We ran r2SCANh on hexagonal Tb$_{3}$CuGeO$_{7}$ (space group No. 173) and found that its formation energy is -2.93 eV per atom. We ran DFT-PBE on rhombohedral Sc$_{3}$N$_{2}$H$_{2}$ (space group No. 166) and found that its net magnetic moment μ is 0.00 μ_B/atom. We ran Boltzmann equation in r2SCAN on Tl3TmU3O12 (space group R-3m) (temperature: 300) and found that its directionally averaged lattice contribution to the thermal conductivity at 300 K (DFT, r2SCAN) is 3.14 W/m·K, its lattice contribution to the thermal conductivity along the least conducting axis at 300 K, calculated by solving the BTE with the r²SCAN functional is 3.07 W/m·K, its ratio of κ$_{L}$ in the most conductive direction to that in the least conductive at 300 K (Boltzmann transport, r²SCAN) is 1.07, its r2SCAN average phonon linewidth-to-frequency ratio at 300 K is 2.6 % and its coherence fraction κ$_{C}$/(κ$_{P}$ + κ$_{C}$) at 300 K from r2SCAN BTE calculations is 17 %. When K2TiSi3O9 (space group P63/m) is calculated with DFT-HSE06, the calculated smallest direct band-gap energy E$_{g}$,dir is 5.18 eV.